First-principles data

| formula | space group | system | method | average volume per atom [Å3/atom] |
|---|---|---|---|---|
| LiAg3H4F8 | R-3m | at 6 GPa | PET-MAD-S 1.6 (machine-learned potential) | 11.2 |
| Nb2W3 | Fmmm | -1.5% biaxial strain in the (001) plane | PET-MAD-S 1.6 (machine-learned potential) | 16.4 |